First-principles data

formula & symmetry & theory & result \\
\hline
ordered La$_{4}$Ge$_{2.5}$Si$_{0.5}$ & No. 82 & DFT-r2SCAN & Fermi-level DOS projected onto La 5d orbitals (per eV per La atom) 0.026; Fermi-level DOS projected onto La 4f orbitals (per eV per La atom) 0.003; Fermi-level DOS projected onto Ge 4s orbitals (per eV per Ge atom) 0.001; Fermi-level DOS projected onto Ge 4p orbitals (per eV per Ge atom) 0.007; Fermi-level DOS projected onto Si 3p orbitals (per eV per Si atom) 0.007 \\
Ir1 Nb2 Si2 & No. 12 & DFT-r2SCAN & Fermi-level DOS projected onto Nb 4d orbitals (per eV per Nb atom) 0.60; Fermi-level DOS projected onto Ir 5d orbitals (per eV per Ir atom) 0.35; Fermi-level DOS projected onto Si 3p orbitals (per eV per Si atom) 0.076 \\
Bi2MnSbO8 & Cmmm & r²SCAN+U & Fermi-level DOS projected onto Bi 6s orbitals (per eV per Bi atom) 0.30; Fermi-level DOS projected onto Bi 6p orbitals (per eV per Bi atom) 0.010; Fermi-level DOS projected onto Mn 3d orbitals (per eV per Mn atom) 0.11; Fermi-level DOS projected onto Sb 5s orbitals (per eV per Sb atom) 0.010; Fermi-level DOS projected onto Sb 5p orbitals (per eV per Sb atom) 0.036; Fermi-level DOS projected onto O 2p orbitals (per eV per O atom) 0.18 \\
Fe4 Pt2 Rh3 & No. 12 & DFT-r2SCAN & Fermi-level DOS projected onto Fe 3d orbitals (per eV per Fe atom) 0.60; Fermi-level DOS projected onto Rh 4d orbitals (per eV per Rh atom) 0.49; Fermi-level DOS projected onto Pt 5d orbitals (per eV per Pt atom) 0.27 \\
Ag1 Cu1 La1 Y1 & No. 99 & DFT-r2SCAN & Fermi-level DOS projected onto La 5d orbitals (per eV per La atom) 1.22; Fermi-level DOS projected onto La 4f orbitals (per eV per La atom) 0.12; Fermi-level DOS projected onto Y 4d orbitals (per eV per Y atom) 0.77; Fermi-level DOS projected onto Cu 3d orbitals (per eV per Cu atom) 0.11; Fermi-level DOS projected onto Ag 4d orbitals (per eV per Ag atom) 0.056 \\
Bi1 Pd15 Y4 & No. 123 & DFT-r2SCAN & Fermi-level DOS projected onto Y 4d orbitals (per eV per Y atom) 0.26; Fermi-level DOS projected onto Pd 4d orbitals (per eV per Pd atom) 0.11; Fermi-level DOS projected onto Bi 6s orbitals (per eV per Bi atom) 0.019; Fermi-level DOS projected onto Bi 6p orbitals (per eV per Bi atom) 0.35 \\
Nb2 Tc3 Zr1 & No. 123 & DFT-r2SCAN & Fermi-level DOS projected onto Zr 4d orbitals (per eV per Zr atom) 0.22; Fermi-level DOS projected onto Nb 4d orbitals (per eV per Nb atom) 0.23; Fermi-level DOS projected onto Tc 4d orbitals (per eV per Tc atom) 0.41 \\
Pd3 Sb2 Se2 & No. 12 & DFT-r2SCAN & Fermi-level DOS projected onto Pd 4d orbitals (per eV per Pd atom) 0.18; Fermi-level DOS projected onto Sb 5s orbitals (per eV per Sb atom) 0.035; Fermi-level DOS projected onto Sb 5p orbitals (per eV per Sb atom) 0.36; Fermi-level DOS projected onto Se 4p orbitals (per eV per Se atom) 0.25 \\